Formula; Symmetry; Case; Theory; Result; experiment
wurtzite ZnTe; P63mc; (10-10) surface, 11.3 Å film; PBE+D3; surface energy γ 0.4 J m-2; ZnTe (F-43m): surface energy = 0.56 J/m² ((110) face, fracture energy, fracture experiments)
rhombohedral GdLiSe2; R-3m; (11-20) face, 8.1 Å film; PBEsol; net spin moment 1.8 μB/atom; -